Simulation summary

Crystal; Symmetry; Case; Theory; Remark; Result
MoV2; P-3m1, no. 164; -; r²SCAN; -; theoretical bandgap energy 0.00 eV
Y8Pt8O27; C2; temperature: 300, grain: 50; r²SCAN; -; "r2SCAN BTE lattice thermal conductivity along c at room temperature 14.05 W/(m·K); proportion of κ_lat remaining with grain-boundary scattering in 50 nm grains at room temperature (r²SCAN meta-GGA) 27 %"
SnTiPb2O6; R3, no. 146; -; r²SCAN; -; formation energy from the elements -2.05 eV/atom
Sn5O9; P2/m, no. 10; -; r²SCAN; -; theoretical bandgap energy 0.46 eV
Ga2MgAs2Te2S2; R-3m, no. 166; -; a learned potential, on a structure that the potential relaxed and DFT didn't; -; "mean atomic volume of the structure optimised with a machine-learned potential and not with DFT 24.86 A^3/atom; formation energy from a machine-learning potential on its own relaxed structure without DFT relaxation -0.659 eV/atom; energy relative to competing phases from a machine-learning potential, on a geometry optimized with the potential but not with DFT 47 meV/atom"
Hf7Te2S; R-3m; -; r²SCAN with the coupling to phonons; -; linear specific heat coefficient at the r2SCAN level 15.32 mJ/(mol K²)
RhYB2O6; C2/c, no. 15; -; Boltzmann equation in r²SCAN; -; "off-diagonal share of the lattice thermal conductivity at room temperature from r2SCAN Boltzmann transport 3.51 %; highest-to-lowest directional ratio of lattice thermal conductivity κl at room temperature obtained by solving the BTE with r2SCAN force constants 1.34; κ_lat along the lowest-conductivity axis (T = 300 K, BTE, r²SCAN) 11.06 W/(m·K); mean relative phonon linewidth at room temperature (BTE, r2SCAN) 1.67 %; BTE-calculated mean phonon thermal conductivity κph at room temperature using the r²SCAN functional 12.38 W/(m·K)"
Zn2PdO3; P42/mmc; -; r²SCAN; -; bulk modulus K 159 GPa
C11H10BN2F3; P1, no. 1; -; G₀W₀@r²SCAN; -; theoretical difference between the direct and fundamental G0W0 band gaps without excitonic effects 0.00 eV
RbMgAlP2; P2/m; -; HSE06; -; net magnetization 0.00 μB per atom
Ga2GeTe; Pmc21, no. 26; -; HSE06; -; theoretical bandgap energy 0.90 eV
Sc6SbO12; R-3, no. 148; -; r²SCAN; the magnetic order is undecided; "maximum local magnetic moment 0.11 Bohr magnetons; μ_0M_s 0.05 T; absolute spin polarisation at the Fermi level 93 %; energy of the lowest non-ferromagnetic order relative to the ferromagnetic state 3 meV per magnetic atom"